DFT results

| compound | case | functional | remark | ECN(Mg) | d$_{mean}$(Mg), bond length [Å] | ECN(Hf) | d$_{mean}$(Hf), bond length [Å] | ECN(Zr) | d$_{mean}$(Zr), bond length [Å] |
|---|---|---|---|---|---|---|---|---|---|
| tetragonal (P42/nmc) Hf$_{0.5}$Zr$_{0.5}$O$_{2}$ doped with Mg on 3.12% of the cation sites, with compensating vacancies on 1.56% and uncompensated vacancies on 1.56% of the O sites | zero pressure, one Zr$_{16}$Hf$_{15}$MgO$_{62}$ SQS | r2SCAN+rVV10 | the atoms moved further after the cell was relaxed, which leaves some stress | 5.1 | 2.102 | 6.5 | 2.126 | 6.5 | 2.153 |